Simulation summary

| formula | space group | case | theory | formation energy of the most stable exchange antisite pair [eV] |
|---|---|---|---|---|
| D019 Fe3Ge | P63/mmc | elements: metals | r2SCAN meta-GGA | 1.65 |
| Cd3 Se4 Te1 Zn2 | Imm2, orthorhombic | - | r2SCAN+rVV10 | -0.05 |
| Ac1 Ge2 | I41/amd, tetragonal | - | r2SCAN meta-GGA | 5.70 |
| Al1 Mn1 Th1 | Imma, orthorhombic | - | r2SCAN meta-GGA | 0.24 |
| Ag1 Cd2 In1 S4 | Pmn21, orthorhombic | elements: metals | r2SCAN+rVV10 | 0.27 |